First-principles data

Crystal & Symmetry & Case & Theory & Remark & Result \\
\hline
rutile SnO$_2$ & - & H interstitial (H$_{\mathrm{i}}$) & HSE06 & - & donor ionization energy (+1/0) 0.03 eV \\
barium neodymium platinum oxide BaNd$_2$PtO$_5$ & P4/mbm & (100) facet, top layer Nd, then 2 O, from the bulk band edges & r2SCAN & The ionisation energy lies outside the usual range, so it may be wrong; 4f levels left out & ionization potential (IP) 1.4 eV \\